Calculated properties

the reaction Ni(cyclo[CCHCHCHCH])(NO)* → Ni(NO)* + cyclo[CCHCHCHCH]* on Al-terminated NiAl(100) by rev-vdW-DF2 (remark: a lower path, on which other bonds change too, may exist) => breaking Ni-C bond distance at the TS 2.68 Å, modulus of the imaginary harmonic frequency of the transition structure on a rigid slab 47 cm-1, q_Bader(ads) at the TS -3.74 e, ZPE correction to the forward barrier -0.03 eV